Calculated properties

[rev-vdW-DF2] adsorbed NH3 on Ru(0001) with preadsorbed NH at 5.9 per nm², supercell area of 1.02 nm²: shortest N-Ru distance (adsorbate N, surface Ru) = 2.20 Å, length of the N–H bond in the adsorbed state = 1.02 Å